First-principles data

| crystal | system | method | remark | result |
|---|---|---|---|---|
| amorphous HfO2 on amorphous InGa3Zn2O8 | O vacancy (charge 0; 2.5 Å into the amorphous InGa3Zn2O8 from the interface; nearest its centre are Zn at 1.6 Å, In at 1.6 Å and Ga at 2.1 Å) in a stack | PBEsol on HSE06 geometries | atoms' shifts narrowly missed their lab check; one small model of the interface | defect-induced initial-state ΔE$_B$(Zn 2p) for one atom at a distance of 1.6 Å from the defect center 0.81 eV; defect-induced initial-state ΔE$_B$(In 3d) for one atom at a distance of 1.6 Å from the defect center 0.65 eV; defect-induced initial-state ΔE$_B$(Ga 2p) for one atom at a distance of 2.1 Å from the defect center 0.60 eV; defect-induced initial-state ΔE$_B$(O 1s) for one atom at a distance of 2.7 Å from the defect center 0.21 eV; defect-induced initial-state ΔE$_B$(Ga 2p) for one atom at a distance of 2.8 Å from the defect center 0.14 eV; initial-state ΔBE(O 1s) due to the defect (single atom, lower ΔBE of 2 site types 2.8 Å from defect center) 0.06 eV |
| amorphous In$_3$GaZn$_2$O$_8$ capped with amorphous HfO$_2$ | N on O's site with added H (charge +3; spin moment 1 μB; 1.8 Å into the amorphous In3GaZn2O8 from the interface; nearest its centre are Zn at 1.1 Å, O at 1.5 Å and H at 1.9 Å) in a stack | PBEsol on HSE06 geometries | atoms' shifts narrowly missed their lab check; one small model of the interface; includes a wider rearrangement of the stack; atoms move off their sites; a lower structure may be missing | defect-induced initial-state ΔE$_B$(Zn 2p) for one atom at a distance of 3.8 Å from the defect center 0.75 eV; defect-induced initial-state ΔE$_B$(Ga 2p) for one atom at a distance of 4.1 Å from the defect center 0.72 eV; defect-induced initial-state ΔE$_B$(In 3d) for one atom at a distance of 4.3 Å from the defect center 0.38 eV; initial-state ΔBE(O 1s) due to the defect (single atom, lower ΔBE of 2 site types 4.5 Å from defect center) -0.09 eV; defect-induced O 1s BE shift without final-state effects (one atom 4.5 Å from the defect center, higher signed value of the 2 site types there) 0.42 eV |
| amorphous InGaZn$_4$O$_7$ capped with amorphous Al$_2$O$_3$ | Si on Zn's site with added H (charge +1; 2.6 Å into the amorphous InGaZn4O7 from the interface; nearest its centre are O at 1.1 Å, H at 1.3 Å and Si at 1.3 Å) in a stack | PBEsol on HSE06 geometries | atoms' shifts narrowly missed their lab check; one small model of the interface; includes a wider rearrangement of the stack | defect-induced initial-state ΔE$_B$(Zn 2p) for one atom at a distance of 3.6 Å from the defect center 0.91 eV; defect-induced initial-state ΔE$_B$(Ga 2p) for one atom at a distance of 3.7 Å from the defect center 0.82 eV; defect-induced initial-state ΔE$_B$(Zn 2p) for one atom at a distance of 3.7 Å from the defect center 1.10 eV; defect-induced initial-state ΔE$_B$(Zn 2p) for one atom at a distance of 4.0 Å from the defect center 0.44 eV; defect-induced initial-state ΔE$_B$(O 1s) for one atom at a distance of 4.0 Å from the defect center 0.29 eV |
| amorphous InGaZnO$_4$ capped with amorphous Al$_2$O$_3$ | Sn on Ga's site with added H (charge +2; 0.5 Å into the amorphous InGaZnO4 from the interface; nearest its centre are O at 0.9 Å, H at 1.2 Å and Sn at 1.3 Å) in a stack | PBEsol on HSE06 geometries | atoms' shifts narrowly missed their lab check; one small model of the interface; includes a wider rearrangement of the stack; atoms move off their sites | defect-induced initial-state ΔE$_B$(Zn 2p) for one atom at a distance of 3.5 Å from the defect center -0.10 eV; defect-induced initial-state ΔE$_B$(Ga 2p) for one atom at a distance of 3.7 Å from the defect center -0.04 eV; defect-induced initial-state ΔE$_B$(Al 2p) for one atom at a distance of 4.0 Å from the defect center -0.29 eV; defect-induced initial-state ΔE$_B$(Al 2p) for one atom at a distance of 4.1 Å from the defect center 0.05 eV; defect-induced initial-state ΔE$_B$(O 1s) for one atom at a distance of 4.3 Å from the defect center 0.82 eV |
| amorphous HfO2 on amorphous InGaZn4O7 | O vacancy with added NH (charge +4; 0.4 Å into the amorphous InGaZn4O7 from the interface; nearest its centre are N at 1.2 Å, H at 1.2 Å and O at 1.5 Å) in a stack | PBEsol on HSE06 geometries | atoms' shifts narrowly missed their lab check; one small model of the interface; includes a wider rearrangement of the stack; atoms move off their sites; the passivant doesn't stay bonded at the defect | defect-induced initial-state ΔE$_B$(Zn 2p) for one atom at a distance of 3.5 Å from the defect center 0.24 eV; defect-induced initial-state ΔE$_B$(O 1s) for one atom at a distance of 3.5 Å from the defect center 0.63 eV; defect-induced initial-state ΔE$_B$(O 1s) for one atom at a distance of 3.9 Å from the defect center 0.07 eV; defect-induced initial-state ΔE$_B$(Hf 4f) for one atom at a distance of 4.0 Å from the defect center 0.73 eV; defect-induced initial-state ΔE$_B$(Hf 4f) for one atom at a distance of 4.1 Å from the defect center 0.74 eV |